Crystal	Space group	Case	Functional	Remark	Result
YAu₂Ga₂	#67	zinc-on-gallium substitution (ZnGa) (4-fold site), site fraction 1/12	hybrid DFT (HSE06)	-	energy of substitution 0.19 eV
SrLaPSe	#160	neutral strontium-on-lanthanum antisite defect (SrLa), 28 atoms/cell	hybrid DFT (HSE06)	doubtful	net magnetic moment of the simulation cell (spin only) 0.500 μ_B; largest single-site spin moment (m_max) 0.044 μ_B
rhombohedral BaTiO₃	#160	calcium-on-barium substitution (CaBa), site fraction 1/9	DFT-PBEsol	-	energy of substitution 0.32 eV
Y₂NbIr₃	#194	tantalum-on-yttrium substitution (TaY), site fraction 1/12	DFT-PBEsol	-	lattice constant a 5.527 Å; c-axis lattice parameter 8.245 Å; average distance from the dopant site to its 16 nearest neighbors 3.158 Å; per-atom volume change ΔV/V0 -0.754 %
SrAu2Ga2Sn	P-3m1	(11-20) surface, 6.8 Å film	DFT (r2SCAN)	-	mean distance to the closest neighbouring atom 2.718 Å; geometric slab thickness excluding atomic radii 4.821 Å; minimum interatomic distance 2.499 Å
ScCrS₃	#148	-	DFT (r2SCAN)	-	largest single-site spin moment (m_max) 2.870 μ_B
(112̄0)-oriented Fe₂CoNi₃ surface	#164	d_slab = 6.2 Å	hybrid DFT (HSE06)	doubtful: it includes the strain energy of another functional's geometry	surface energy γ 1.62 J m⁻²
(110)-oriented Sc₄Rh₃Cu surface	#123	d_slab = 4.5 Å	DFT (r2SCAN)	-	surface energy γ 1.50 J m⁻²
(112̄0)-oriented CaTlSbCl₆ surface	#149	d_slab = 7.0 Å	mBEEF	-	ionization energy 7.32 eV
(101̄1)-oriented Ba₂N surface	#166	d_slab = 6.7 Å	DFT (r2SCAN)	-	work function Φ 2.14 eV
6R-TaS₂	-	manganese-on-tantalum substitution (MnTa) (site 1 of 2), site fraction 1/8	HSEsol	-	largest single-site spin moment (m_max) 4.010 μ_B
(010)-oriented Ta₃Mo₂Rh surface	#65	d_slab = 13.4 Å	r²SCAN+SOC	-	DOS within ~0.2 eV of EF 0.752 states/eV per atom